| compound | symmetry | case | method | remark | result |
|---|---|---|---|---|---|
| Ga6AlP4As3 | Imm2, orthorhombic | Sn_{P} defect (site 2 of 4), site fraction 1/8 | r2SCAN meta-GGA | - | cell length a 3.935 Å; lattice parameter b 3.935 Å; lattice parameter c 39.60 Å; mean dopant–neighbour distance over the 4 closest atoms 2.580 Å; lattice volume change on a per-atom basis 2.721 % |
| Sr2Ni3 | - | (110)-cut slab, ca. 9 Å thick, outermost strontium exchanged for lanthanum | r2SCAN meta-GGA | - | density of states within about 0.2 eV of the Fermi energy 0.628 states/eV per atom |
| Ca2Pd2Si | Fdd2, orthorhombic | Vac_{Si}⁰ defect, 30-atom cell, chemical potentials of the pure elements | r²SCAN+SOC | doubtful: it includes the strain energy of another functional's geometry | E_f 2.51 eV |
| CaF2-type nickel disilicide | - | Hf_{Ni} defect, site fraction 1/8 | PET-OMat-S (machine-learned potential) | - | substitution energy E_sub 2.25 eV |